With GGA-PBEsol, we obtain for In diffusion along the Σ9 (221)[1-10] symmetric tilt grain boundary in fcc Cu (remark: the same calculation in r2SCAN missed its lab check; may depend on the cell's width) an activation energy including any defect formation (along [11-4]) of 1.32 eV, an activation energy in the easiest direction minus the bulk's of -0.92 eV and an activation energy in the easiest direction minus the bulk's, plus the segregation energy of -1.40 eV.

Calculations on HexSH adsorbed on bare monoclinic WO3(001) (molecular adsorbate, areal density 0.92 nm⁻²) with r²SCAN+rVV10 yield a net Bader charge on the adsorbate of 0.18 e and a vacuum level shift on adsorption of -0.88 eV.

Calculations on an O atom (bonded to 1 In, 1 Ga and 1 Zn; 3.97 Å from the defect) at an O vacancy holding one H (charge -1; as H on metal; the missing O was bonded to 2 Ga and 1 Zn; nearest metals Ga at 2.0 Å, Ga at 2.2 Å, In at 2.6 Å, Zn at 2.6 Å and Ga at 3.3 Å) in amorphous InGaZnO4 of low density (5.24 g/cm³) with r²SCAN (remark: not checked against measurements; a learned potential made the glass; it may ionize in a larger cell; metals trap two of the electrons, and in HSE06 such forms are almost never as stable as charge +1; without the cell's charged background, about 0.2 eV higher per unit of positive charge; with the core hole its sign may differ) yield an initial-state O 1s binding-energy shift (relative to its element's mean in the defect-free film) of -0.11 eV and an initial-state O 1s binding-energy shift (relative to the same atom without the defect) of -0.09 eV.

Calculations on TiRuP (space group P-62m) (r2SCAN structure) with r²SCAN + spin-orbit coupling + Boltzmann transport with a constant mean free path (remark: the same calculation in r2SCAN missed its lab check; so anisotropic that a polycrystal's value can lie far from the mean) yield an apparent carrier density from the size of the mean Hall coefficient at 295 K of 1.50 ×10²² cm⁻³ and a Hall mobility at 295 K per nm of mean free path of 2.71 cm²/(V s).

Calculations on substitutional Re (ReSi) in silicon (Si) (-1 charge state, excluding phonon scattering by free carriers) with r²SCAN + T-matrix and Boltzmann transport (remark: this method missed its lab check on dopants that give free carriers) yield a threshold defect concentration (lowering the lattice thermal conductivity at 300 K by 10%) of 1.7e+18 cm⁻³ and a threshold defect concentration (lowering the lattice thermal conductivity at 300 K by 50%) of 4.2e+19 cm⁻³.

Calculations on adsorbed SiHF on Mo(111) with rev-vdW-DF2 (remark: this method missed its lab check; some starts fell apart, so it may be short-lived) yield a formation energy (against HF(g), SiH4(g) and H2(g)) of -3.16 eV.

With ωB97X-D3(BJ), we obtain for the product complex of the gas-phase reaction Hf(MeCp)2(CH3)2 + Si(OH)2(OSiH3)2 → Hf(OSi(OH)(OSiH3)2)(MeCp)(CH3)2 + MeCpH (singlet; second reactant: a molecular model of a geminal silanol; surface modeled: silica; MeCpH: 1-methylcyclopentadiene) a Hf-C distance (bond that the reaction breaks) of 4.12 Å, a Hf-C Mayer bond order (bond that the reaction breaks) of 0.03, a H-O distance (bond that the reaction breaks) of 2.75 Å, a H-O Mayer bond order (bond that the reaction breaks) of 0.00, a Hf-O distance (bond that the reaction forms) of 1.96 Å and a Hf-O Mayer bond order (bond that the reaction forms) of 0.92.

Calculations on the reaction CH3CH2CH2CH* → CH3CH2CH2C* + H* on Si-terminated C49-TiSi2(021) (axes a < c < b) with rev-vdW-DF2 (remark: this method missed its lab check) yield an activation barrier from the adsorbed reactant of 0.65 eV.

With HISS, we obtain for a Ga monovacancy (VGa) in monoclinic gallium oxide (Ga site, CN = 4 (O), d_avg = 1.84 Å, M = 2 μB (q = +1), 1 μB (q = 0)) (remark: the same atoms are lower as another defect; one charge is never the lowest (negative U); such values missed their lab check) an emission width at 0 K (electron capture at charge +1) of 0.55 eV.

With PBEsol (partly with r²SCAN force constants) + T-matrix and Boltzmann transport, we obtain for an Y atom occupying a Si lattice site (YSi) in β-silicon nitride (q = -1, defect density 1×10²⁰ cm⁻³, without phonon-carrier scattering) (remark: the same calculation in r2SCAN missed its lab check on dopants that give free carriers; the defect's scattering is probably a little low; this method makes the pure crystal's conductivity far too high) a lattice thermal conductivity at 300 K (perpendicular to c) of 37.4 W/(m K) and a lattice thermal conductivity at 300 K (along c) of 67.8 W/(m K).

With LC-ωPBE-D3(BJ)/SMD//B3LYP-D4 with no outer waters, we obtain for the aqueous conversion of [Ru(C2H3O3)(H2O)4]²⁺ (octahedral, doublet, ligand bound by 1 alcohol OH and 1 carboxyl O, protonated at coordinated alcohol O) to [Ru(C2H4O3)(OH)(H2O)4]²⁺ (octahedral, doublet, ligand bound by 1 carboxyl O, protonated at alcohol O and carboxyl O) (balanced by liquid water; ligand, in any protonation state: glycolate) (remark: not checked against measurements) a standard Gibbs energy change at 25 °C of 33.5 kJ/mol.

Calculations on an O atom (bonded to 4 Hf at 2.15 to 2.40 Å; 4.3 Å into the monoclinic HfO2(010) from the electrode's outer plane) in a stack of monoclinic HfO2(010) sandwiched between TiN(001) electrodes with an excess of 3.7 O atoms/nm² with LAK ΔSCF on r²SCAN geometries (remark: atoms' shifts narrowly missed their lab check; one small model of the interface; the oxide's binding energies are probably too high) yield a core-level O 1s binding energy (from the Fermi level, calibrated to one measured line) of 531.15 eV.

With PBE0-D3(BJ)//ωB97X-D3(BJ), we obtain for the reaction InCl3(CO)(g) → InCl3(g) + CO(g) (remark: not checked against measurements) a bond dissociation energy at 0 K of 0.36 eV.

With r²SCAN+rVV10, we obtain for the reaction Mo(MeCp)(CO)2(NO) → Mo(MeCp)(CO)2(NO)* (between the inhibitors; Mo(MeCp)(CO)2(NO) = dicarbonyl(methylcyclopentadienyl)(nitrosyl)molybdenum) at a full inhibitor layer of acetylacetone (enol) (bound by Hacac → C5H7O2* + ½ H2; 3.4 per nm²), less one molecule per cell, on pristine TiN(100) (cell footprint 1.78 nm²) (remark: not checked against measurements; the top may be a constrained point on the way into the layer) a transition-state energy (relative to the separated reactants) of -0.12 eV and an activation barrier (from the adsorbed state) of 0.47 eV.

With ωB97M-V//ωB97X-D3(BJ), we obtain for the gas-phase dissociation SnH3(NHMe)⁻ → SnH2(NHMe) + H⁻ (remark: not checked against measurements; the ion is at best metastable) a dissociation energy at 0 K of 1.97 eV.

Calculations on an In atom (bonded to 6 O at 2.09 to 2.32 Å) in amorphous In-Ga-Zn-O (In:Ga:Zn = 2:1:2) (sample 2, generated by quenching, no defect introduced) with LAK on r²SCAN geometries (remark: such values missed their lab check, which had only other elements; a learned potential made the glass) yield a quadrupole coupling C_Q of ¹¹⁵In of 172 MHz.

Calculations on scission of surface-bound Ru(CH2CHCH2)(CH2CCH2) into surface-bound Ru(CH2CHCH2) and CH2CCH2 on Ru(0001) with rev-vdW-DF2 yield a Ru-C distance in the transition state (breaking bond) of 2.68 Å, a magnitude of the transition state's imaginary frequency (rigid slab) of 15 cm-1, a net Bader charge on the adsorbate in the transition state of -0.39 e and a zero-point correction to the forward barrier of 0.06 eV.

With rev-vdW-DF2 on r²SCAN+rVV10 geometries, we obtain for lone Re atom on a substrate-free pristine 1H-MoTe2 single layer (remark: not checked against measurements) a barrier to pass through the sheet from its deepest site of 3.64 eV.

With TASK, we obtain for oxygen vacancy (V_O) in the vicinity of the Si4O5N2/Si(001) interface (within a-Si4O5N2, 4.3 Å beyond interface 1, first shell of 2 Si) (remark: one site in one model; the same calculation in HSE06 missed its lab check) an effective correlation energy U (charge +1) of -2.12 eV.

With ωB97M-V//ωB97X-D3(BJ), we obtain for the reaction RuH(PF3)⁺(g) → Ru(PF3)(g) + H⁺(g) (remark: not checked against measurements) a dissociation energy at 0 K of 8.51 eV.

With CCSD(T)//ωB97X-D3(BJ), we obtain for the gas-phase dissociative electron attachment e⁻ + ZnCl(OEt) → Zn(OEt)⁻ + Cl (remark: not checked against measurements) a thermochemical threshold energy at 0 K of 2.84 eV.

Calculations on wurtzite AlN with 8.33% Zn and 8.33% Si on the cation sublattice ((0001) layer biaxially strained by -2%, one Al40Zn4Si4N48 quasirandom cell, no configurational averaging) with r²SCAN+rVV10 yield an effective coordination number of Al of 3.9, a mean bond length of Al of 1.865 Å, an effective coordination number of Zn of 4.0, a mean bond length of Zn of 1.990 Å, an effective coordination number of Si of 4.0 and a mean bond length of Si of 1.764 Å.

With transition-state theory on r²SCAN+rVV10, we obtain for the reaction O-H* + Ru(EtCp)2 → O-Ru(EtCp)* + EtCpH (Ru(EtCp)2 = bis(ethylcyclopentadienyl)ruthenium) at a full inhibitor layer of 3-hexyne (bound by hexyne + H* → C6H11*; 2.7 per nm²) on amorphous TiO2 with 4.1 OH per nm² (1.46 nm² cell, gas at 10 Pa) (remark: not checked against measurements; an unconfirmed saddle; one patch of a glass that a learned potential made; with estimated vibrations) a log10 of the prefactor of the reaction from the adsorbed state in s⁻¹ (250 °C) of 12.7 and a log10 of the rate constant of the reaction from the adsorbed state in s⁻¹ (250 °C) of -19.3.

With rev-vdW-DF2 on r²SCAN+rVV10 geometries, we obtain for single Li atom on unsupported 1H-phase MoSe2 monolayer with a Mo vacancy and three of the Se atoms bonded to it also missing, cut from the upper face (remark: the same calculation in r2SCAN+rVV10 missed its lab check) a binding energy (at its deepest site, against the free atom, positive if bound) of 2.59 eV, an energy relative to the free atom (at the transition state for passing through) of -2.33 eV, an energy relative to an adatom on the pristine sheet (at its deepest site) of -1.18 eV and an energy relative to an adatom on the pristine sheet (at the transition state for passing through) of -0.93 eV.